Computed values

formula & space group & system & theory & remark & substitution energy [eV] \\
\hline
Ta2V3Mo & R-3m & Zr substituting for V, 1 in 12 & LDA & doubtful: it includes the strain energy of another functional's geometry & 1.5 \\